| compound | space group | system | functional | remark | work function φ [eV] |
|---|---|---|---|---|---|
| Rh4Co (110) | I4/m | d_slab = 12.5 Å | EV93 | doubtful | 3.98 |
| La6IrCo (10-10) | R-3 | d_slab = 7.8 Å | r2SCAN meta-GGA | - | 2.68 |
| Y2PtIn | - | (110) film, about 10 Å thick (on the ordered crystal's own axes) | MVS | - | 3.40 |
| Zr2TiN (100) | Immm | d_slab = 8.2 Å | DFT (PBEsol) | - | 2.91 |
| Cu2TiTe3 | - | I substitutional on Te (ITe) (next to 3 Cu and 2 Ti) in a sheet, 16.7% I-doped | DFT (PBEsol) | doubtful | 3.95 |
| SrRuPb2O6 (001) | P2_1/c | d_slab = 12.4 Å | r2SCAN meta-GGA | doubtful | 3.92 |
| Ca2PF (010) | Pmmn | d_slab = 6.4 Å | DFT-LDA | - | 2.10 |
| BaRuIrGe2 (100) | I-4m2 | d_slab = 4.3 Å | HSE06 hybrid DFT | - | 4.06 |
| RhPd5 (101) | P4/mmm | d_slab = 8.0 Å | HSE06 hybrid DFT | - | 4.82 |
| Hf3TaNi2 (110) | Fmm2 | d_slab = 4.4 Å | DFT (PBEsol) | - | 3.93 |
| GdMn2Si2 (100) | I4/mmm | d_slab = 5.8 Å | HSE06 hybrid DFT | doubtful | 4.03 |
| LaRhAgGa2 | P4/nmm | (100) surface, 6.5 Å film | r2SCAN meta-GGA | - | 3.67 |
| SnBiSbTe4 | - | neutral Te on the Sb site (TeSb) in a sheet, 28 atoms/cell | HSE06 hybrid DFT | doubtful: a missing or small moment may come from starting with too little spin, or none | 4.66 |
| NaCl-type GdP (001) | - | d_slab = 11.3 Å | PBEsol+SOC | doubtful | 3.95 |
| Ta2Nb (10-10) | P-3m1 | d_slab = 8.0 Å | r2SCAN meta-GGA | - | 3.87 |
| BaZnAlSi2 (100) | I-4m2 | d_slab = 8.9 Å | HSE06 hybrid DFT | - | 3.41 |